{"formula": "ordered Ga₀.₅Al₀.₅As₀.₂₅P₀.₇₅", "sg": "Pm", "xc": "PBEsol+D3", "remark": "doubtful: it includes the strain energy of another functional's geometry", "energy of mixing from GaAlAs2 and GaAlP2 in the Pmn21 structure [meV/atom]": 2.496}